Al3Ru2 (No. 139), unsupported nanowire of diameter 1.09 nm with its axis along [110], made, modeled as a periodic Al18Ru12 cell of 30 atoms / RPBE on rescaled r2SCAN geometries (remark: functionals differ widely on its moments; its moments gain little, and may vanish with more k-points) / largest atomic moment, m_max: 0.00 μB
C (Fd-3m), In on C's site, net spin 2 μB at charge +1 and 1 μB at charge 0 / HISS + one-dimensional multiphonon theory with HSE06 coupling (remark: the carrier changes its orbital on the way; from an extrapolated curve; other routes probably dominate; such values missed their lab check badly, and real capture can be far faster) / direct multiphonon hole capture cross-section at 300 K, charge state 0: 2.7e-18 cm²
clean Si(100)-p(2×2) surface with asymmetric dimers, Si atom (in Cl3Si; bonded to 3 Cl, and to Si of the surface) of the adsorbed product of the step SiCl3* → SiCl2* + Cl* (earlier: Si2Cl6 dissociates at its bond to SiCl3; SiCl3 = trichlorosilyl), surface concentration Γ = 0.85 nm⁻² / PBEsol ΔSCF on r2SCAN+rVV10 geometries (remark: not checked against measurements; the product may have lower forms) / Si 2p3/2 binding energy minus that of Si bonded to 3 Cl and Si in gaseous Si2Cl6: -1.89 eV
interstitial hydrogen close to the interface between Al2O3 and Al0.25Ga0.75N(0001), z = 4.6 Å into the a-Al2O3 from interface 2, Al0.25Ga0.75N N face (000-1) against amorphous Al2O3, coordination 1 O (q = +1) and 2 Al (q = -1) / HISS (remark: one site in one model; its depth differs with its charge; the same calculation in HSE06 missed its lab check) / Hubbard U of the defect level, U_eff, with q = 0 as the middle charge state: -3.59 eV
reaction Rh(acac)(cod)* → Rh(CH3C(O)CHC(CH2)O)(cod)* + H* on Rh(100), acac: acetylacetonate, cod: 1,5-cyclooctadiene / rev-vdW-DF2 (remark: this method missed its lab check) / E_a from the adsorbed reactant: 0.57 eV / apparent activation energy relative to the gas-phase reactant: -2.70 eV
In-Ga-Zn oxide (amorphous, 1:3:2 metal atomic ratio), Ga atom (bonded to 4 O; 3.49 Å from the defect) at interstitial H (charge -1; as H on metal; nearest metals Ga at 1.8 Å, Zn at 1.8 Å, Zn at 2.8 Å, In at 2.9 Å and Ga at 3.1 Å) / DFT (r2SCAN) (remark: such values missed their lab check; a learned potential made the glass; usually not the lowest form at this charge) / ⁷¹Ga NMR quadrupolar coupling parameter C_Q: -14.9 MHz / electric-field-gradient (EFG) asymmetry η: 0.81
InP (F-43m) with Sb on 1.56% of the P sites (3.1×10²⁰ cm⁻³), periodic array of neutral dopants, at the undoped r2SCAN+rVV10 lattice, no spin-orbit coupling / LAK on r2SCAN geometries (remark: not checked against measurements) / scattering potential of the dopant for conduction electrons (product of cell volume and r.m.s. matrix element, wave vector change 0.93 Å⁻¹, 0.88 eV from the band edge): 43 eV Å³
(110) facet of MgF2, reaction Mg(NH2)* + F* + NH3(g) → Mg(NH2)2* + HF(g) at a top Mg atom (originally bonded to 5 F), simulation cell with a 1.58 nm² cross-section parallel to the surface / rev-vdW-DF2//r2SCAN+rVV10 (remark: not checked against measurements; a state may be metastable) / energy of reaction for ligand uptake: 1.81 eV
Ni3Si (No. 221), Rh at the Ni position, Δμ_i ≤ 0 and vacancy E_f ≥ 0 as the only bounds on the rich limits, no limits from other compounds / DFT (r2SCAN) (remark: not checked against measurements) / solution energy of Rh under Ni-rich conditions, relative to bulk Rh: 0.19 eV / solution energy of Rh under Si-rich conditions, relative to bulk Rh: -0.39 eV
single Nb atom on freestanding 1T-SnS2 monolayer with one S vacancy in the top S layer / RPBE on r2SCAN+rVV10 geometries (remark: the same calculation in r2SCAN+rVV10 missed its lab check) / binding energy at the most stable site, relative to the free atom (positive = bound): 7.74 eV / relative energy of the deepest site (zero: adatom on pristine sheet): -2.58 eV
GaAlSb2 (P-4m2), Re on Al's site, an ordered alloy / r2SCAN+rVV10 with HSE06 band edges (remark: spin-orbit coupling matters here, and is left out; less sure for a partly filled d or f shell) / (+/0) level relative to the valence band maximum: 0.21 eV / (+/0) level's depth below the conduction band minimum: 0.88 eV
La interstitial in a-HfO2, E_F halfway between the valence and conduction band edges / DD-PBE0 on r2SCAN geometries (remark: not checked against measurements; a learned potential made the glass) / stable charge state q: 3 e
S-substituted C54-TiSi2(131) (one Ti site, 2.8 Å below the Si/Ti-terminated surface), a < b < c setting, S relaxes off-site / BEEF-vdW on rescaled rev-vdW-DF2 geometries (remark: the same calculation in rev-vdW-DF2 missed its lab check on pure metals; metastable, as a structure with a displaced host atom lies lower) / S-for-Ti substitutional energy with μ(S) = E(H2S, gas) − E(H2, gas) and μ(Ti) = E(solid Ti) per atom: 3.85 eV / energy of segregation from the corresponding site 4.6 Å deep to this site (negative if favorable): 0.10 eV
hydroxylated bixbyite In2O3(111) (3.4 bridging OH nm⁻²), reaction (O)2InMe* + H2O → (O)2In(OH)* + CH4 (co-reactant's ligand exchange; following O-H* + InMe3 → O-InMe2* + CH4 and then O-H* + O-InMe2* → (O)2InMe* + CH4; the grafted In is bonded to three O of the surface), cell cross-section 1.78 nm² parallel to the surface / r2SCAN+rVV10 / ZPE correction to the activation barrier, relative to the adsorbed state: -0.17 eV / zero-point correction to E_TS, with the separated reactants as the zero of energy: -0.05 eV / zero-point correction to E_ads before reaction: 0.12 eV / ΔZPE of reaction (separated reactants → separated products): 0.01 eV
In-Ga-Zn oxide (amorphous, 3:1:2 metal atomic ratio), O atom (bonded to 3 In and 1 Zn; 2.76 Å from the defect) at an O vacancy holding one H (charge -1; as H on metal; the missing O was bonded to 1 In, 1 Ga and 2 Zn; nearest metals Ga at 2.0 Å, Zn at 2.1 Å, Zn at 2.1 Å, In at 2.5 Å and Ga at 3.3 Å) / DFT (r2SCAN) (remark: not checked against measurements; a learned potential made the glass; it may ionize in a larger cell; metals trap two of the electrons, and in HSE06 such forms are almost never as stable as charge +1; without the cell's charged background, about 0.2 eV higher per unit of positive charge; with the core hole its sign may differ) / ΔE_B(O 1s, initial state) with respect to the pristine-film O average: -0.04 eV / initial-state oxygen 1s core-electron binding energy minus that of the same atom without the defect: -0.26 eV
an SnS-type monolayer of SiGeSeTe (Si and Te above, Ge and Se below), in a form with the polar displacement turned along the zigzag axis, on the polar form's lattice / DFT (r2SCAN) (remark: not checked against measurements; the gap closes away from the polar form, so it's sensitive to the k-mesh) / relative energy (polar phase set to zero): 300.78 meV per 4-atom cell
gaseous Mn(EtCp), name: (ethylcyclopentadienyl)manganese / G0W0@ωB97X-D3(BJ)//ωB97X-D3(BJ) (remark: not checked against measurements) / vertical ionization energy from occupied level 25 (counted from the HOMO, degenerate levels as one): 20.3 eV / vertical ionization energy from occupied level 26 (counted from the HOMO, degenerate levels as one): 22.2 eV / vertical ionization energy from occupied level 27 (counted from the HOMO, degenerate levels as one): 24.6 eV / vertical ionization energy from occupied level 28 (counted from the HOMO, degenerate levels as one): 26.8 eV
InF3(01-12), top In atom (originally bonded to 6 F) carrying 2 CF3COO (the surface has 2 F fewer), 1.17 nm² cell / r2SCAN+rVV10 (remark: a state may be metastable) / In Bader charge: 2.21 e / Q_Bader(ligands, total): -1.37 e / outward relaxation of the In atom: 0.05 angstrom / smallest bond length linking the indium atom to the surface: 2.06 angstrom / number of surface bonds retained by the In atom: 4
Zn/Sb-substituted TiO2 with the α-PbO2 crystal structure (1 Ti-site Zn and 2 Ti-site Sb per 16 f.u.), lowest-energy config. found, stress σ = 0, s.g. C2 / r2SCAN+rVV10 (remark: not checked against measurements; the α-PbO2-type cell's phonons weren't tested) / length of the shortest cell axis: 4.557 angstrom / intermediate lattice parameter: 4.925 angstrom / max(a, b, c): 5.531 angstrom / cell volume per formula unit: 31.03 Å3 / maximum ionic displacement relative to the ideal sites: 0.15 angstrom
clean Mo(110), C atom (bonded to 3 H and C; one of 12 alike) of intact adsorbed Hf(OtBu)4, surface concentration Γ = 0.65 nm⁻² / RPBE ΔSCF on r2SCAN+rVV10 geometries (remark: its lab check passed, but had no case like this) / E_B(C 1s) (E_F = 0, calibrated to one experimental line): 284.86 eV
amorphous indium-gallium oxide (2:1 In:Ga), O atom (bonded to 3 In and 1 Ga; 3.64 Å from the defect) at an O vacancy (charge +2; the missing O was bonded to 4 In; nearest metals In at 2.2 Å, In at 2.3 Å, In at 2.3 Å, In at 2.5 Å and In at 3.6 Å) / DFT (r2SCAN) (remark: such values missed their lab check; a learned potential made the glass) / ¹⁷O quadrupolar coupling constant C_Q: 1.73 MHz / electric-field-gradient (EFG) asymmetry η: 0.88
H interstitial in 5:1:6 (In:Ga:Zn) amorphous In-Ga-Zn oxide, averaged over samples / HISS + transition-state theory with r2SCAN prefactors (remark: a learned potential made the glass; the activation energy is too high, to judge by measurements) / log10 of the effective defect diffusivity in cm²/s at 100 °C, Fermi level at the conduction band minimum, including trapping at charge -1: -16.4 / log10 of the effective defect diffusivity in cm²/s at 200 °C, Fermi level at the conduction band minimum, including trapping at charge -1: -13.1
polar orthorhombic (Pca21) Hf0.5Zr0.5O2 with La on 3.12% of the cation sites and P on 3.12% of the cation sites, stress-free, one SQS (Hf15Zr15LaPO64), homogeneous switching, polar layers become spacers and spacers become polar / DFT-PBEsol (remark: the same calculation in r2SCAN+rVV10 missed its lab check; real films switch at far lower fields) / forward intrinsic coercive field (maximum-slope estimate from the switching path): 11.4 MV/cm / homogeneous-switching coercive field from the path's steepest slope, backward: 6.8 MV/cm
anatase TiO2 (No. 141), Co at the Ti position, total spin moment of 4 μB in the -1 charge state and 3 μB in the -2 charge state / HISS (remark: such values missed their lab check) / classical (Franck-Condon) emission energy for radiative electron capture at charge -1: 0.82 eV / vertical photoionization energy for electron emission from charge state -2: 2.82 eV